DFT results

Calculations on a neutral O vacancy (site 3 of 8) in MgO8Zn7 in Pm (periodic cell with 32 atoms) with HSE06 hybrid DFT yield a calculated maximum bandgap in the neighbourhood of the Fermi energy of 2.227 eV and a calculated E_LUMO − E_HOMO of 2.227 eV.
Calculations on CGeSiSn in R3m with DFT (PBE) yield an a-axis lattice constant of 3.769 Å, a c of 18.55 Å, a volumetric mass density of 5.052 g cm⁻³, an average nearest-neighbour interatomic distance of 2.111 Å, an average bond length from Ge to its 4 closest atoms of 2.432 Å and an average bond length from C to its 4 closest atoms of 2.194 Å.
With DFT (PBEsol), we obtain for a sheet of SiGeC2 an electron affinity (EA) of 2.76 eV.
With MACE-MPA-0 (machine-learned potential), we obtain for GeO8Si2Sn in Immm an enthalpy of formation of -2.20 eV per atom.
Calculations on Sr2ZrSnO6 in P4/mmm with mBJ yield a calculated band-gap energy of 4.85 eV.
Calculations on MgO5SnTi in Cmc21 with SevenNet-l3i5 (machine-learned potential) yield a bulk modulus B0 of 142 GPa.
Calculations on a 2D slab of boron arsenide with HSE06 hybrid DFT yield a calculated maximum bandgap in the neighbourhood of the Fermi energy of 1.141 eV and a calculated E_LUMO − E_HOMO of 1.141 eV.
With DFT-LDA, we obtain for the AsNbPTa (100) surface in Imm2 (d_slab = 6.7 Å) a DOS within ~0.2 eV of EF of 0.655 states/eV per atom.